Calculated properties

| formula | space group | method | N(EF) [per eV per atom] |
|---|---|---|---|
| tetragonal Al4CoEu2Ge2 | I4/mmm | r2SCAN | 0.54 |